Computed values

Within r2SCAN, Ca5Rh12Ga7 (R-3m) is found to have an electronic DOS at the Fermi energy of 0.55 per eV per atom. Hf₂Zn₂Sn (No. 65) was studied in r2SCAN, where its electronic DOS at the Fermi energy equals 0.45 per eV per atom. LaPd2Sb (R-3m) was studied in r2SCAN, where its electronic DOS at the Fermi energy equals 0.35 per eV per atom. Sc₅PtAu₂ (No. 55) was studied in r2SCAN, where its electronic DOS at the Fermi energy equals 0.76 per eV per atom. Within r2SCAN, Hf4NiAuP2 (Pm) is found to have an electronic DOS at the Fermi energy of 0.55 per eV per atom. Within r2SCAN, YMg₁₁Au (No. 12) is found to have an electronic DOS at the Fermi energy of 0.36 per eV per atom. Ag₇Zn₂InSb₂ (No. 65) was studied in r2SCAN, where its electronic DOS at the Fermi energy equals 0.26 per eV per atom. Nb₅Cr₄Al (No. 123) was studied in r2SCAN, where its electronic DOS at the Fermi energy equals 0.59 per eV per atom. TaVNiIr (No. 47) was studied in r2SCAN, where its electronic DOS at the Fermi energy equals 0.57 per eV per atom. Ba₃Pd₂Sb₄ (No. 12) was studied in r²SCAN+rVV10, where its electronic DOS at the Fermi energy equals 0.39 per eV per atom. Y₃RuIn₃Sn₂ (No. 189) was studied in r2SCAN, where its electronic DOS at the Fermi energy equals 0.24 per eV per atom. Within r2SCAN, Rh₂SiSb (No. 31) is found to have an electronic DOS at the Fermi energy of 0.21 per eV per atom.